DFT-HSE06 gives cubic Pr2Sn2O7 (No. 227) (remark: 4f levels left out) a computed least direct gap of 4.39 eV.
DFT-HSE06 gives monoclinic Rb2Ge2O5 (No. 15) a computed least direct gap of 5.03 eV, a density of 3.88 g/cm³ and an energy above competing phases of -13 meV/atom.
DFT-HSE06 gives triclinic CaGe2O5 a computed least direct gap of 4.74 eV.
DFT-HSE06 predicts that orthorhombic HfGe2O6 (No. 60) has a computed least direct gap of 5.01 eV, a computed band gap with spin-orbit coupling of 5.01 eV, a density of 7.88 g/cm³ and an energy above competing phases of 38 meV/atom.
r2SCAN+rVV10 predicts that orthorhombic ZnAlAsS (No. 31) has a computed least direct gap of 1.90 eV.
DFT-HSE06 gives KDP-type NH6AsO4 a computed least direct gap of 6.43 eV, a computed band gap with spin-orbit coupling of 6.31 eV, a density of 2.27 g/cm³ and an energy above competing phases of 55 meV/atom. As measured, it has a density of 2.311 g/cm³ (298 K).
DFT-HSE06 predicts that trigonal Rb2PtC2 (No. 164) has a computed least direct gap of 1.81 eV and a computed band gap with spin-orbit coupling of 1.51 eV.
DFT-HSE06 predicts that monoclinic PtHf6Mo11O48 (No. 8) has a computed least direct gap of 2.82 eV.
HSE06+D3 predicts that rhombohedral SmBiTe3 (No. 160) (remark: 4f levels left out) has a computed least direct gap of 1.27 eV.
DFT-HSE06 predicts that orthorhombic PbIn4Te7 (No. 31) has a computed least direct gap of 2.11 eV and a computed band gap with spin-orbit coupling of 1.78 eV.
DFT-HSE06 gives orthorhombic La2ZnO4 (No. 64) a computed least direct gap of 3.12 eV.
DFT-HSE06 predicts that AuInSe2 (Fdd2) has a computed least direct gap of 2.32 eV and a computed band gap with spin-orbit coupling of 2.00 eV.